DFT results

crystal	symmetry	method	remark	result	experiment
1T-GeS2	P-3m1	HSE06	-	calculated smallest valence-to-conduction band separation at the same k-point 2.04 eV	-
KLi$_{5}$Se$_{3}$	#156	HSE06	-	calculated smallest valence-to-conduction band separation at the same k-point 3.61 eV	-
alpha-NaBH$_{4}$	#216	HSE06	-	calculated smallest valence-to-conduction band separation at the same k-point 8.18 eV	-
Li$_{2}$PbSnTe$_{3}$	#62	r2SCAN+rVV10	-	calculated smallest valence-to-conduction band separation at the same k-point 1.05 eV	-
GaBr$_{3}$	#194	HSE06	-	calculated smallest valence-to-conduction band separation at the same k-point 2.58 eV	-
RbPt2S3	R-3m	HSE06	-	calculated smallest valence-to-conduction band separation at the same k-point 2.17 eV	-
LiAu$_{2}$PS$_{4}$	#23	HSE06	-	calculated smallest valence-to-conduction band separation at the same k-point 2.70 eV	-
NaICl4	I4/mcm	HSE06	-	calculated smallest valence-to-conduction band separation at the same k-point 3.21 eV	-
Hg$_{2}$AsCl	#51	HSE06	-	calculated smallest valence-to-conduction band separation at the same k-point 1.22 eV	-
KNaMg$_{2}$H$_{6}$	#225	HSE06	-	calculated smallest valence-to-conduction band separation at the same k-point 4.25 eV	-
CsRb$_{2}$Ag$_{3}$As$_{2}$	#166	HSE06	-	calculated smallest valence-to-conduction band separation at the same k-point 1.85 eV	-
CsNiTlAs$_{2}$	#63	HSE06	-	calculated smallest valence-to-conduction band separation at the same k-point 1.16 eV	-
CsYTe$_{2}$	#194	HSE06	-	calculated smallest valence-to-conduction band separation at the same k-point 2.79 eV	-
TlSmS2	R-3m	r2SCAN+rVV10	4f levels left out	calculated smallest valence-to-conduction band separation at the same k-point 2.61 eV	-
SrMg$_{2}$N$_{2}$	#164	HSE06	-	calculated smallest valence-to-conduction band separation at the same k-point 2.95 eV; ρ$_{calc}$ 3.83 g/cc; E$_{hull}$ (compound itself excluded from the hull) -22 meV atom⁻¹	-
Cu$_{2}$SbAsS$_{4}$	#11	r2SCAN	-	calculated smallest valence-to-conduction band separation at the same k-point 0.37 eV	-
LiICl$_{4}$	#15	HSE06	-	calculated smallest valence-to-conduction band separation at the same k-point 3.20 eV	-
CuCd$_{2}$GaTe$_{4}$	#121	HSE06	-	calculated smallest valence-to-conduction band separation at the same k-point 1.32 eV; ρ$_{calc}$ 5.74 g/cc; E$_{hull}$ (compound itself excluded from the hull) 21 meV atom⁻¹	-
half-Heusler ErAuSn	#216	HSE06	4f levels left out	calculated smallest valence-to-conduction band separation at the same k-point 1.49 eV	-
SrCO$_{3}$	#186	HSE06	-	calculated smallest valence-to-conduction band separation at the same k-point 6.14 eV	-
wurtzite-stannite Cu$_{2}$CdGeS$_{4}$	#31	HSE06	-	calculated smallest valence-to-conduction band separation at the same k-point 1.68 eV	band gap 2.05 eV (orthorhombic)
TaO(PO$_{4}$)	#9	HSE06	-	calculated smallest valence-to-conduction band separation at the same k-point 5.37 eV; ρ$_{calc}$ 5.33 g/cc	-
β-SrCN2	R-3m	PBEsol	-	calculated smallest valence-to-conduction band separation at the same k-point 4.18 eV	-
RbNaP$_{2}$O$_{6}$	#1	r2SCAN+rVV10	-	calculated smallest valence-to-conduction band separation at the same k-point 5.64 eV	-